Calculated properties

- amorphous Ga-Zn-O with Ga:Zn = 5:1, O atom (bonded to 2 Ga and 2 Zn; to 2 Ga and 1 Zn without the defect; 2.74 Å from the defect) at interstitial H (charge -1; as a hydroxyl; nearest metals Ga at 2.3 Å, Zn at 2.4 Å, Ga at 2.6 Å, Ga at 3.1 Å and Zn at 3.2 Å): r2SCAN meta-GGA (remark: not checked against measurements; a learned potential made the glass; metals trap two of the electrons; without the cell's charged background, about 0.2 eV higher per unit of positive charge; with the core hole its sign may differ) initial-state O 1s binding-energy shift (relative to its element's mean in the defect-free film) 0.00 eV, initial-state O 1s binding-energy shift (relative to the same atom without the defect) 0.16 eV
- Si(111):H (1 H per topmost Si), ordered monolayer of the alkene C8H7F9 (Si-H* + R-CH=CH2 → Si-CH2CH2R*, R = 1H,1H,2H,2H-perfluorohexyl): rev-vdW-DF2 (remark: this kind of calculation missed its lab check) packing density with the lowest energy per molecule (out of 2.23, 2.61 and 3.13) 2.23 molecules/nm²
- monoclinic ZrO2 (space group P21/c), Cl on O's site next to Mg on Zr's site, charge -2, spin 1/2, on the O site with 3 Zr at a mean 2.09 Å, about C1 symmetry, nucleus: O with 4 Zr at 2.12 to 2.29 Å, 2.12 Å from the atom with the most spin: r2SCAN on HSE06 geometries quadrupole coupling eQVzz/h of ¹⁷O -0.32 MHz, net spin on the atom (in its Voronoi cell) 0.068 electrons
- bare Cu(110), ordered monolayer of the thiol C6H6S (R-SH → RS* + ½ H2, R = phenyl), 3.19 molecules per nm², 2 per cell: rev-vdW-DF2 (remark: not checked against measurements; without the metal adatoms that real thiolates bind; a thicker slab binds a little more weakly; a ring has leant over, and binds through its carbons) reaction energy per molecule (from the uncoated surface and the gas, negative if favourable) -1.92 eV, reaction energy per area (from the uncoated surface and the gas, negative if favourable) -6.1 eV/nm²
- Ga adatom on bare GaAs(110): r2SCAN+rVV10 (remark: this method missed its lab check on barriers) hopping diffusion barrier in the easiest direction 0.144 eV, hopping diffusion barrier in the second easiest direction 0.590 eV
- NF3 adsorbed on fluorinated bixbyite Y2O3(111), with 3.1 bridging F per nm², coverage 0.52 per nm², intact: r2SCAN+rVV10 (remark: at best metastable, as a reacted form is lower in r2SCAN+rVV10) net Bader charge on the adsorbate -0.02 e, vacuum level shift on adsorption -0.12 eV
- F-decorated O vacancy near the interface of amorphous Al2O3 on amorphous SiO2, within non-crystalline SiO2, 1.7 Å from interface no. 1: r2SCAN meta-GGA (remark: one site in one model; not checked against measurements) passivation reaction energy (negative if exothermic) exchanging atoms with F2 molecules (Fermi level at mid-gap of amorphous Al2O3) -5.38 eV, passivation reaction energy (negative if exothermic) from HF, releasing 1/2 H2 (Fermi level at mid-gap of amorphous Al2O3) -2.57 eV
- F at the Σ9 (221)[1-10] symmetric tilt grain boundary in fcc Ir, substituting for Ir, 1.13 solute atoms per nm²: LAK + Landauer transport (remark: the same calculation in r2SCAN missed its lab check on pure metals' clean boundaries; may not be converged) specific resistance added to the clean boundary's 0.018 fΩ m², specific resistance 0.693 fΩ m², mean electron reflection probability 57.2 %, Landauer conductance per area 0.8251 ×10¹⁵ S/m²
- free-standing brookite TiO2 nanosheet with (001) faces and 6 cation layers, (a, b, c) = (9.2, 5.4, 5.1) Å for indexing, 2:1 Cl-for-O exchange on both faces, 1 O replaced per face per 50 Å² cell: r2SCAN+rVV10 (remark: not checked against measurements) mean bond length of Cl bound to 1 cation (at the surface) 2.20 Å, mean Bader charge of Cl bound to 1 cation (at the surface) -0.55 e, mean bond length of O bound to 2 cations (at the surface) 1.80 Å, mean Bader charge of O bound to 2 cations (at the surface) -1.08 e, mean bond length of O bound to 3 cations (at the surface) 1.96 Å, mean Bader charge of O bound to 3 cations (at the surface) -1.19 e
- bulk ZnO (P63mc) in which lead occupies 6.25% of the zinc positions (impurity density 2.6×10²¹ cm⁻³), periodically repeated neutral dopants, lattice constants fixed at the undoped r2SCAN values, no SOC: r2SCAN meta-GGA (remark: not checked against measurements; one dopant per cell can't show mixed charge states) number of free carriers per dopant in the host's bands 0.00
- rutile GeO2, migration of the Fe interstitial, path: the lowest for long-range travel along one line, charge +2: r2SCAN meta-GGA (remark: a change of spin could lower the barrier; not checked against measurements) migration barrier 0.66 eV, migration volume (positive if pressure raises the barrier) 3.0 Å³
- [WO(C6H4O2)2(OH)]⁻ anion in water, distorted octahedral, singlet, ligand bound by 4 phenolic O; ligand, in any protonation state: catecholate: ωB97M-V/SMD//B3LYP-D4 with no outer waters intrinsic atomic orbital charge on W 2.09 e, mean intrinsic atomic orbital charge per catecholate ligand -1.02 e, intrinsic atomic orbital charge on the oxo ligand -0.67 e, intrinsic atomic orbital charge on the hydroxide ligand -0.38 e, intrinsic atomic orbital charge on the most positive H 0.415 e
- CoCl2(10-14) with one added CoCl2 unit, reaction Co* + Cl* + HI(g) → CoI* + HCl(g) at the added Co atom (originally bonded to 4 Cl), simulation cell with a 1.49 nm² cross-section parallel to the surface: HSE06-D3(BJ)//r2SCAN+rVV10 (remark: not checked against measurements) reaction energy of the ligand's uptake -0.18 eV
- the gas-phase protolysis In(CH3)3 + PH3 → In(CH3)2(PH2) + CH4: r2SCAN-D4//ωB97X-D3(BJ) reaction enthalpy at 298 K -84.2 kJ/mol
- reaction Ti(N(CH3)2)3Cp(g) + 2 SiH3N(CH3)2(g) → TiSi2(s) + CpH(g) + 5 CH3NCH2(g) + 5 H2(g): ωB97M-V with measured sublimation enthalpies and rev-vdW-DF2's formation energy of the solid (remark: this method missed its lab check) reaction enthalpy at 298 K 5.67 eV
- Cu_5 cluster on the bare buckled-dimer Ge(100) surface in its p(2×2) cell, most favorable adsorption geometry found, cluster unreacted with the surface: r2SCAN+rVV10 (remark: this method missed its lab check; an atom lies within the surface; may include a change of the surface itself; includes the cost of raising sunken adatoms to the surface; rests on an intact structure that is metastable against reacting with the surface) binding energy per atom against isolated adatoms (positive if bound) -0.05 eV
- α-cristobalite SiO2(101) with 4.9 single silanols per nm², gain peak (mostly the O-H stretch of weakly hydrogen-bonded OH bonded to Si) in the infrared difference spectrum (after less before, reacting groups only, field normal to the surface, 20 cm-1 line width) of the step O-SiMe3* + SiH2Cl2 → O-SiH2Cl* + SiMe3Cl (earlier: SiMe3(NMe2) binds at O-H and loses NMe2 as HNMe2), 1.6 nm² cell: r2SCAN+rVV10 (remark: not checked against measurements; the product may have lower forms) infrared intensity gained (per cell, as that of one line of the same height) 83 km/mol
- Sb on Si's site near the interface of SiO2 on Si(001) (model 3), layer: amorphous SiO2, distance from interface 2: 1.2 Å, bonded atoms: 4 O: HSE06 hybrid DFT (remark: one site in one model) net spin moment (charge state +1) 0.00 μB, length of the Sb atom's shortest bond, to O (charge state +1) 1.899 Å, intrinsic atomic orbital (IAO) charge of the Sb atom (charge state +1) 1.61 e
- the gas-phase dissociative electron attachment e⁻ + Pt(MeCp)HMe2 → Pt(MeCp)HMe + CH3⁻: r2SCAN-D4//ωB97X-D3(BJ) (remark: not checked against measurements) thermochemical threshold energy at 0 K 2.28 eV
- wurtzite ZnO (space group P63mc), Cu on Zn's site next to Sn on Zn's site, charge +2, spin 1/2, about C1 symmetry, nucleus: Cu with 4 O at 1.89 to 2.30 Å, part of the defect and with the most spin: HSE06 hybrid DFT net spin on the atom (in its Voronoi cell) 0.777 electrons, net s spin on the atom (in its PAW sphere) 0.006 electrons, net p spin on the atom (in its PAW sphere) 0.009 electrons, net d spin on the atom (in its PAW sphere) 0.753 electrons
- Hf (space group P63/mmc, no. 194), Ni diffusion by exchange with a vacancy, substitutional on the Hf site, paired with V_Hf: r2SCAN meta-GGA (remark: not checked against measurements) migration barrier (within the (001) plane) 0.74 eV, upper bound on the migration barrier (in all three dimensions) 0.85 eV, top of the highest hop in which the guest moves (above the lowest guest-vacancy pair) 0.74 eV, solute-vacancy binding energy (positive if they attract) 0.12 eV
- WC (space group P-6m2), WC-type structure, in uniaxial strain normal to (0001), lateral lattice held: DFT (PBEsol) (remark: past the first instability in r2SCAN) true tensile stress (at 33% tensile strain) 108.2 GPa, true tensile stress (at 36% tensile strain) 105.8 GPa
- amorphous Ga-Zn oxide (Ga:Zn = 2:1), O atom (bonded to 3 Ga; to 2 Ga and 1 Zn without the defect; 2.98 Å from the defect) at an O vacancy holding two H (charge +2; as one H on metal and a hydroxyl; the missing O was bonded to 2 Ga and 1 Zn; nearest metals Ga at 1.7 Å, Zn at 2.0 Å, Ga at 2.5 Å, Zn at 2.9 Å and Ga at 3.1 Å): r2SCAN meta-GGA (remark: such values missed their lab check; a learned potential made the glass; includes a lasting rearrangement of the glass) quadrupole coupling C_Q of ¹⁷O 5.10 MHz, field-gradient asymmetry η 0.29
- MoC (space group P-6m2), Ag migration by the vacancy mechanism, on C's site, paired with a vacancy of C, rich limits set by the pure elements or spontaneous vacancies, ignoring other compounds: PBEsol on r2SCAN geometries (remark: the same calculation in r2SCAN missed its lab check; an upper bound; diffusion in real samples may be far faster) activation energy of diffusion with equilibrium vacancies (Mo-rich) 3.76 eV, activation energy of diffusion with equilibrium vacancies (C-rich) 4.21 eV